{"formula": "Nb4As3P", "sg": "Cm", "case": "(010) surface, 3.4 Å film", "xc": "r2SCAN meta-GGA", "E_vac − E_CBM [eV]": 4.78}
{"formula": "GaAl2As3", "sg": "Imm2", "case": "(100) surface, 8.1 Å thick", "xc": "DFT-LDA", "E_vac − E_CBM [eV]": 4.19}
{"formula": "WMoS3Se", "sg": "Cm", "case": "sheet, 3 layers", "xc": "PBE+D3(BJ)", "remark": "doubtful", "E_vac − E_CBM [eV]": 5.09}
{"formula": "GaAl2P3", "sg": "Imm2", "case": "(100) surface, 7.7 Å thick", "xc": "HSE06@PBE", "E_vac − E_CBM [eV]": 4.03}
{"formula": "Cd2P3I", "sg": "C2/c", "case": "(001) surface, 7.4 Å thick", "xc": "revPBE", "remark": "doubtful: a missing or small moment may come from starting with too little spin, or none", "E_vac − E_CBM [eV]": 4.50}
{"formula": "wurtzite AlP", "sg": "P63mc", "case": "(10-10) surface, 13.4 Å thick", "xc": "AM05", "E_vac − E_CBM [eV]": 3.77}
{"formula": "NaBiS2", "sg": "R-3m", "case": "(11-20) surface, 6.1 Å thick", "xc": "DFT (PBE)", "E_vac − E_CBM [eV]": 4.00}
{"formula": "CaI2", "sg": "Pnnm", "case": "(001) surface, 13.7 Å thick", "xc": "PBEsol+D3(BJ)", "E_vac − E_CBM [eV]": 2.33}